First-principles data

orthorhombic Cd3Hg2S5 (No. 44) by PET-OMAD-S (machine-learned potential) => formation energy -0.5 eV/atom
orthorhombic PtPdAgIn (No. 47) by RPA@r2SCAN => formation energy -0.4 eV/atom
monoclinic RbAu3S2 (No. 12) by SCAN => formation energy -0.4 eV/atom
SrMoWS6 (C2/c) by r2SCAN meta-GGA => formation energy -1.0 eV/atom